Simulation summary

hydrogenated amorphous silicon carbonitride (SiCN:H) with 39% H (modelled as Si36N22C28H54), one H2O molecule, at one cell's lowest site, centred 2.09 Å from the nearest atom of the undisturbed glass, closest contact H to N 1.90 Å, at rest
functional: r2SCAN+rVV10
remark: the glass is a bond-switching model; for the intact gas, which may also react with the glass
net Bader charge on the molecule: -0.04 e
greatest distance between bonded atoms of the molecule: 0.987 angstrom
maximum atomic displacement of the glass: 0.09 angstrom
glass deformation energy E_def: 0.05 eV

Si4O5N2 glass, one CO molecule, at one cell's lowest site, centred 2.69 Å from the nearest atom of the undisturbed glass, closest contact C to O 2.78 Å, at rest
functional: r2SCAN+rVV10
remark: a learned potential made the glass; for the intact gas, which may also react with the glass
net Bader charge on the molecule: -0.02 e
molecular bond length: 1.141 angstrom
maximum atomic displacement of the glass: 0.10 angstrom
glass deformation energy E_def: 0.03 eV